{"formula": "the gas-phase oxidative addition Rh(acac)(cod) + HCl → RhH(acac)(cod)Cl", "case": "acac: acetylacetonate, cod: 1,5-cyclooctadiene", "xc": "r²SCAN-D4//ωB97X-D3(BJ)", "remark": "the same calculation in ωB97M-V missed its lab check on activation energies", "ΔH‡ (298 K, singlet path, vs. separated reactants) [kJ/mol]": 27.3}
{"formula": "amorphous indium-gallium oxide (1:5 In:Ga)", "case": "O atom (neighbours Ga at 1.87 Å (which has 4 O), Ga at 1.87 Å (4 O), Ga at 1.92 Å (3 O); 3.24 Å from the defect) at an O vacancy (charge +1; the missing O was bonded to 3 Ga; nearest metals Ga at 1.7 Å, Ga at 2.7 Å, Ga at 2.7 Å, Ga at 3.2 Å and Ga at 3.3 Å)", "xc": "r2SCAN", "remark": "not checked against measurements; a learned potential made the glass; this form is never the stable one in HSE06", "¹⁷O isotropic hyperfine coupling constant [MHz]": -66.8, "principal value of A(¹⁷O) with the smallest magnitude [MHz]": -58.6, "oxygen-17 principal hyperfine parameter A of intermediate magnitude [MHz]": -58.8, "largest-magnitude principal value of the ¹⁷O hyperfine tensor [MHz]": -83.2}
{"formula": "Cu2HfIn", "sg": "Fm-3m, No. 225", "xc": "PBEsol", "remark": "not checked against measurements", "areal ballistic conductance for transport normal to the (001) plane [×10¹⁵ S/m²]": 0.572, "areal ballistic conductance for transport normal to the (110) plane [×10¹⁵ S/m²]": 0.605, "areal ballistic conductance for transport normal to the (111) plane [×10¹⁵ S/m²]": 0.641, "direction-averaged specific Sharvin conductance [×10¹⁵ S/m²]": 0.609}
{"formula": "reaction C2* → 2 C* on Ru(0001) precovered with 11.8 F per nm²", "case": "A = 1.02 nm²", "xc": "optB88-vdW//rev-vdW-DF2", "remark": "the same calculation in rev-vdW-DF2 missed its lab check on clean surfaces' barriers; the layer rearranges into a higher form than its reference, and a lower one may exist; the barrier may be too high, as the path starts above the reactants' lowest state", "Ea from the adsorbed reactant [eV]": 1.88}
{"formula": "clean Cu(111) surface", "case": "reaction RuO4 → RuO3* + O* at a full inhibitor layer of pyridine (bound by pyridine → C5H4N* + ½ H2; 4.7 per nm²), less one molecule per cell,, 1.48 nm² surface unit cell, gas-phase pressure of 10 Pa", "xc": "transition-state theory on r²SCAN+rVV10", "remark": "not checked against measurements; the product can fall back, so it assumes a further step that takes 1 s; with estimated vibrations", "log10 of the net rate per site in s⁻¹ at 150 °C, for this reaction in the absence of competing ones": -1.4, "log10 of the net rate per site in s⁻¹ at 250 °C, for this reaction in the absence of competing ones": -1.0, "log10 of the net rate per site in s⁻¹ at 350 °C, for this reaction in the absence of competing ones": -0.7}
{"formula": "gas-phase dissociative electron attachment e⁻ + GeH3(NEtMe) → GeH3⁻ + NEtMe", "xc": "r²SCAN-D4//ωB97X-D3(BJ)", "remark": "not checked against measurements", "thermochemical threshold Eth(0 K) [eV]": 1.11}
{"formula": "ferroelectric orthorhombic HfO2", "case": "substitutional Si impurity at the Hf site (Si_{Hf}), charge +1, spin 1/2, about C1 symmetry, nucleus: O with 1 Si at 1.78 Å and 2 Hf at 2.48 to 2.72 Å, with the most spin", "xc": "r²SCAN on HSE06 geometries", "remark": "the electron may be partly the host's own; in a test radical the isotropic part was over 25% off the all-electron value", "¹⁷O hyperfine coupling (Axx + Ayy + Azz)/3 [MHz]": -90.3, "electron–nuclear dipolar coupling constant T for ¹⁷O (A∥ = A_iso + 2T) [MHz]": -106}
{"formula": "I-atom loss on electron ionization of gaseous CrI2 (products: CrI⁺ + I + 2 e⁻)", "xc": "PBE0-D3(BJ)//ωB97X-D3(BJ)", "remark": "not checked against measurements; includes a large, rough spin-orbit shift", "thermochemical threshold Eth(0 K) [eV]": 10.37}
{"formula": "gas-phase reaction TiCp(OMe)3 + H2 → TiH(OMe)3 + CpH", "xc": "transition-state theory on CCSD(T)//PBE0-D3(BJ)", "remark": "not checked against measurements", "lg(k′/s⁻¹) at 200 °C and 100 Pa coreactant partial pressure, pseudo-first-order": -18.6, "lg(k′/s⁻¹) at 300 °C and 100 Pa coreactant partial pressure, pseudo-first-order": -14.7, "lg(k′/s⁻¹) at 400 °C and 100 Pa coreactant partial pressure, pseudo-first-order": -11.9}
{"formula": "NF3 adsorbed on H-terminated Ge(100)-(2×1) with one H per dimer atom", "case": "molecular adsorption, coverage 0.78 nm⁻²", "xc": "RPBE-D3//r²SCAN+rVV10", "remark": "not checked against measurements; at best metastable, as a reacted form is lower in r2SCAN+rVV10", "adsorption energy E_ads (negative = exothermic) [eV]": -0.08}
{"formula": "atomic Br adsorbed on Si0.5Ge0.5(100)-(2×1), with one H on each dimer atom", "case": "coverage 0.82 per nm²", "xc": "rev-vdW-DF2//r²SCAN+rVV10", "remark": "not checked against measurements; one random arrangement of the alloy; a bond of the surface opens", "adsorption energy E_ads (negative = exothermic) [eV]": -1.68, "ΔE_ads relative to ½ Br2(g) [eV]": -0.44}
{"formula": "tetragonal (P42/nmc) phase of ZrO2 doped with Y on 6.25% of cation sites, with 1.56% of the O sites vacant for charge compensation", "case": "εxx = εyy = +1% referred to the polar phase's (001) plane, this phase's own lowest-energy orientation, one SQS realization, Zr30Y2O63", "xc": "r²SCAN+rVV10", "volume/cation [Å^3]": 34.67, "in-plane film stress, averaged over the two in-plane directions (tensile > 0) [GPa]": 5.6}
{"formula": "splitting of Si(CH3)(OH)2–OSiH3 (a cluster mimicking low-k organosilica) at the Si–O bond by OH⁻ under aqueous conditions", "case": "3 additional explicit H₂O, etchant at 1 mol L⁻¹, associative reaction path", "xc": "PBE0-D3(BJ)/SMD//B3LYP-D4", "remark": "this method missed its lab check", "Gibbs free energy of the reactant complex relative to the separated reactants at 25 °C [kJ/mol]": -15.6, "Gibbs free energy change at 25 °C from the separated reactants to transition state 1 (Si-O bond-forming step) [kJ/mol]": 54.3, "relative Gibbs energy of the intermediate adduct (25 °C, separated reactants taken as zero) [kJ/mol]": 33.6, "ΔG‡(TS2) with respect to the separated reactants for Si–O bond scission at 25 °C [kJ/mol]": 43.2, "G_rel of the product complex (25 °C, reference: infinitely separated reactants) [kJ/mol]": -17.4}
{"formula": "BaZn5", "sg": "Cmcm", "case": "axes c < b < a", "xc": "r2SCAN", "lattice constant a [Å]": 10.781, "unit-cell edge length b [Å]": 8.297, "c-axis lattice parameter [Å]": 5.269}
{"formula": "bare Rh(111)", "case": "surface Rh atom (bonded to H and 9 Rh, and to S of the adsorbate; 0.1 Å above the adsorbate-free surface's top heavy atom) beside reacted EtSH (split into C2H5S (on Rh) and H (on Rh)), coverage 1.01 per nm²", "xc": "r²SCAN ΔSCF on r²SCAN+rVV10 geometries", "remark": "its lab check passed, but had no case like this; other products may be lower", "Rh 3d5/2 BE (vs. EF, one-point calibration to experiment) [eV]": 307.14, "Rh 3d5/2 CLS relative to the substrate component [eV]": -0.08, "initial-state Rh 3d5/2 chemical shift referenced to the substrate signal [eV]": -0.28, "ΔBE_final(Rh 3d5/2) vs. substrate peak [eV]": 0.20}
{"formula": "the reaction WO2Br* → WOBr* + O* on W(110)", "xc": "RPBE//rev-vdW-DF2", "remark": "this method puts whole depositions too far uphill", "reaction energy for separately adsorbed reactants and products [eV]": -0.84}